DFT results

Crystal; Symmetry; Case; Theory; Remark; Result
CsPH2; Imm2; -; r2SCAN meta-GGA; -; "crystal density 2.56 g cm⁻³; cohesion energy 2.56 eV per atom"
InNd2Ni2; Cmmm; -; r2SCAN meta-GGA; -; V/N 22.0 Å³ per atom
Cd3LaP3; P63/mmc; -; r²SCAN+rVV10; -; net magnetic moment μ 0.00 μB per atom
(0001)-oriented Br2Cd3 surface; P-3m1; -; r²SCAN+rVV10; perhaps lowered by a distortion; specific surface energy 0.10 J/m²
(100)-oriented OsZr surface; Pm-3m; -; DFT (PBE); -; vacuum work function 3.55 eV
(10-10)-oriented AlB2-type thorium disilicide surface; -; -; DFT (PBE); -; vacuum work function 4.35 eV
Br6Cd2Pb; R-3m; -; r²SCAN+rVV10; -; V/N 30.6 Å³ per atom
Bi4O24Si9; P-6; -; r2SCAN meta-GGA; -; formation energy from the elements -2.57 eV per atom
ThCoP; I41md; (112) surface; r2SCAN meta-GGA; -; "non-dissociative CH4 adsorption energy with the r2SCAN functional -0.19 eV; r2SCAN dissociative adsorption energy of CH4 (adjacent fragments) -0.57 eV"
(001)-oriented AgCuI4Zn surface; I-4; -; the study of adsorption in HSE06+D4 (starting from r²SCAN's structures); -; HSE06-D4 adsorption energy of CO -0.71 eV
H2N–Si(O)–CH2–Si–H dimers; -; -; VASP (PBE, initial state); -; Si 2p CLS (right atom) -0.02 eV
ThCoSi; I41md; (112) surface; r²SCAN+rVV10; -; specific surface energy 1.64 J/m²
Al2LiPt; Fm-3m; -; r2SCAN meta-GGA; -; net magnetic moment μ 0.00 μB per atom
O4Rb4Ti; P-421c; -; HSE06 hybrid DFT; -; calculated min. direct gap 4.67 eV
LaSb2Zn; P4/nmm; -; r²SCAN+rVV10; -; net magnetic moment μ 0.00 μB per atom
Rb2ZrO3 (rubidium metazirconate); Pnma; -; r2SCAN meta-GGA; -; formation energy from the elements -2.67 eV per atom